DFT results

[DFT (r2SCAN)] MoTaN (P4/nmm, #129), (110) in-plane biaxial strain of -2.25%: DOS near E_F (about ±0.2 eV) = 0.241 states/eV per atom, energy difference ΔE with respect to the unstrained lattice = 29.07 meV per atom, average in-plane stress (tensile positive) = -17.32 GPa
[DFT (r2SCAN)] LuZnSn (Ima2): DOS near E_F (about ±0.2 eV) = 0.501 states/eV per atom
[DFT (PBE)] Mn2SeTe (P-6m2), -0.5% biaxial strain in the (11-20) plane (remark: doubtful): DOS near E_F (about ±0.2 eV) = 0.094 states/eV per atom
[DFT (r2SCAN)] WC (P63mc): DOS near E_F (about ±0.2 eV) = 0.235 states/eV per atom
[DFT (PBEsol)] PbFe3 (Fm-3m, #225): DOS near E_F (about ±0.2 eV) = 0.864 states/eV per atom, mean magnitude of the group velocity on the Fermi surface = 3.281 10⁵ m/s, spin polarisation of the electronic states near the Fermi level = -42.79 %, maximum local spin moment = 2.602 μ_B
[vdW-DF2] TiZrHfN3 (P3m1, #156), (0001) in-plane biaxial strain of +1.5% (remark: doubtful: the k-mesh, or the interpolation on it, may be too coarse): DOS near E_F (about ±0.2 eV) = 0.358 states/eV per atom
[DFT (PBEsol)] α-zirconium (P6_3/mmc, #194): DOS near E_F (about ±0.2 eV) = 1.021 states/eV per atom, mean magnitude of the group velocity on the Fermi surface = 3.343 10⁵ m/s
[DFT (r2SCAN)] Pb3Si5 (Pmm2, #25): DOS near E_F (about ±0.2 eV) = 0.207 states/eV per atom